First-principles data

Calculations on AgCaInMgSe₄ (No. 82) with optB88-vdW yield a mixing energy relative to Mg₂AgInSe₄ and Ca₂AgInSe₄ in the I4̄2m structure of -3.187 meV per atom.